compound	symmetry	system	functional	remark	shortest C-C bond (at the core) [Å]	longest C-C bond (at the core) [Å]
cubic C (carbon)	Fd3̄m, no. 227	perfect screw dislocation, Burgers vector 1/2⟨110⟩, line along ⟨110⟩, core structure: glide set, reconstructed with a double period, dipole array with cores 12 Å apart	r²SCAN	not checked against measurements	1.44	1.81